r²SCAN+rVV10 run on CHF₃ on free-standing graphene, molecular adsorption, coverage 0.77 nm⁻² finished: minimum non-bonding C···C separation, adsorbate to surface = 3.30 angstrom, largest Δr(C–F) upon adsorption = 0.002 angstrom, largest Δr(C–H) upon adsorption = 0.001 angstrom